Simulation summary

[r2SCAN+rVV10] RbAgPSe3 (C2/m): magnetic moment = 0.0 Bohr magnetons per atom
[HSEsol] BaLi2SiSe4 (Ama2): magnetic moment = 0.0 Bohr magnetons per atom
[r2SCAN meta-GGA] CsTlAlF5 (P-6m2): magnetic moment = 0.0 Bohr magnetons per atom
[r2SCANh] sulvanite Cu3NbS4 (P-43m): magnetic moment = 0.0 Bohr magnetons per atom
[DFT (PBE)] Fe6MgGe6 (P6/mmm): magnetic moment = 0.0 Bohr magnetons per atom
[r2SCAN+rVV10] ZnY2Ca2N4 (I4/mmm): magnetic moment = 0.0 Bohr magnetons per atom
[r2SCAN+rVV10] InCuRb2I6 (P2_1/c): magnetic moment = 0.0 Bohr magnetons per atom
[optB86b-vdW] SnBrCl (P6_3mc): magnetic moment = 0.0 Bohr magnetons per atom
[r2SCAN meta-GGA] AlFe6Si (P4/mmm): magnetic moment = 1.8 Bohr magnetons per atom; vs experiment: Fe3Al0.5Si0.5 (alloy): saturation moment per atom = 1.38 μB (10 K, spontaneous magnetisation, vibrating sample magnetometer)
[r2SCAN+U] VNbLiF6 (P4_2nm): magnetic moment = 0.0 Bohr magnetons per atom
[r2SCAN+U] MnCa4O5 (I4/mmm): magnetic moment = 0.0 Bohr magnetons per atom
[r2SCAN+U] Fe2Co2Sr4O11 (P2/m): magnetic moment = 0.0 Bohr magnetons per atom
[DFT (PBE)] full-Heusler Fe2NbGa (Fm-3m): magnetic moment = 0.0 Bohr magnetons per atom
[r2SCAN+D4] PTeCl (P63mc): magnetic moment = 0.0 Bohr magnetons per atom
[r2SCAN meta-GGA] CuSe2 (Pa-3): magnetic moment = 0.0 Bohr magnetons per atom
[r2SCAN meta-GGA] CuLi6N3 (P2/c): magnetic moment = 0.0 Bohr magnetons per atom
[r2SCAN+rVV10] RbCd4As3 (P4/mmm): magnetic moment = 0.0 Bohr magnetons per atom
[DFT (PBE)] Cu2TlO4 (I4_1/a): magnetic moment = 0.0 Bohr magnetons per atom
[DFT (PBE)] GaTeCl (Pnnm): magnetic moment = 0.0 Bohr magnetons per atom
[r2SCAN+rVV10] Cr3TeBr6F (P3m1): magnetic moment = 0.8 Bohr magnetons per atom
[r2SCAN+rVV10] TlK2Sb (Fm-3m): magnetic moment = 0.0 Bohr magnetons per atom
[r2SCAN meta-GGA] Ca2CdIrO6 (R-3): magnetic moment = 0.0 Bohr magnetons per atom
[r2SCAN+rVV10] NiCs2I6 (Fm-3m): magnetic moment = 0.2 Bohr magnetons per atom
[r2SCAN+rVV10] InAlS3 (R3m): magnetic moment = 0.0 Bohr magnetons per atom